First-principles data

Co4LaCaP4 (P4/mmm, no. 123); r2SCAN; magnetization M: 0.30 μB per atom
CoNi4Ru (C2/m); r2SCAN; magnetization M: 1.07 μB per atom
FeCaTl2F6 (I4/mmm, no. 139); r2SCAN+U; magnetization M: 0.40 μB per atom
LiCa2PuTe4 (P2/m); r2SCAN+rVV10; magnetization M: 0.00 μB per atom
PuSc3Na4S8 (R-3m, no. 166); r2SCAN; magnetization M: 0.31 μB per atom
CuSrBaO3 (C2/m, no. 12); r2SCAN; magnetization M: 0.00 μB per atom
Co2Na5O5 (C2/c, no. 15); r2SCAN+U; magnetization M: 0.00 μB per atom
Li3MnVP4O14 (P1, no. 1); r2SCAN+U; magnetization M: 0.30 μB per atom
RhEuF6 (Fm-3m, no. 225); r2SCAN; magnetization M: 0.75 μB per atom
Ba8CuGa2 (C2/m); r2SCAN; magnetization M: 0.00 μB per atom
BiGdSe3 (R3m, no. 160); r2SCAN+rVV10; magnetization M: 0.00 μB per atom
TlSrLaCuO5 (P4mm); r2SCAN; magnetization M: 0.00 μB per atom
ScFe3Ge2 (P6/mmm); r2SCAN; magnetization M: 0.00 μB per atom
SnCu2TlF8 (P-1, no. 2); r2SCAN; magnetization M: 0.08 μB per atom
RbAgMnBr6 (P312); r2SCAN+U+rVV10; magnetization M: 0.33 μB per atom
Zn5Pd4Sc (P4/mmm, no. 123); r2SCAN; magnetization M: 0.00 μB per atom
RuKTeO6 (P312, no. 149); r2SCAN; magnetization M: 0.00 μB per atom
CaCo3C4O12 (P1, no. 1); r2SCAN+U; magnetization M: 0.00 μB per atom
BaMn3P4O14 (P21/c, no. 14); r2SCAN+U; magnetization M: 0.23 μB per atom
CrLa2B10 (Pbam, no. 55); r2SCAN; magnetization M: 0.00 μB per atom
NiMn4Zr5 (P4/mmm, no. 123); r2SCAN; magnetization M: 0.06 μB per atom
TiFeGe (Amm2); r2SCAN; magnetization M: 0.00 μB per atom
UNiCsTe3 (Cmcm, no. 63); r2SCAN+rVV10; magnetization M: 0.00 μB per atom
Ni2CuAgF8 (Cmmm, no. 65); r2SCAN+U; magnetization M: 0.17 μB per atom
NbCrO4 (I-4m2, no. 119); r2SCAN+U; magnetization M: 0.50 μB per atom
SnCr4CuSe8 (F-43m, no. 216); r2SCAN; magnetization M: 0.85 μB per atom
CeTcH4 (Ama2); r2SCAN; magnetization M: 0.00 μB per atom
Zn2Pd6Ni (P42/mnm, no. 136); r2SCAN; magnetization M: 0.14 μB per atom
ULa4N5 (I4, no. 79); r2SCAN; magnetization M: 0.00 μB per atom
Co3Ir2Pt2 (C2/m); r2SCAN; magnetization M: 1.06 μB per atom
K2NpP2O8 (P-3, no. 147); r2SCAN+U; magnetization M: 0.23 μB per atom
Ni2GdCeAs2 (P-3m1, no. 164); r2SCAN; magnetization M: 1.36 μB per atom